DFT results

With PBEsol, we obtain for the (103) LaFe<sub>2</sub>Si<sub>2</sub> surface (I4/mmm, no. 139) (spin-unpolarized) a surface formation energy of 1.8 J m-2.